We ran HSE06 on iridium at the magnesium position (Ir(Mg)) in rutile magnesium fluoride and found that its shortest Ir–F bond length, q = +2 is 1.90 Å, its off-center displacement of Ir (charge state +2) is 0.00 Å, its shortest Ir–F bond length, q = +1 is 2.00 Å, its off-center displacement of Ir (charge state +1) is 0.00 Å, its shortest Ir–F bond length, q = 0 is 2.04 Å and its off-center displacement of Ir (charge state 0) is 0.01 Å.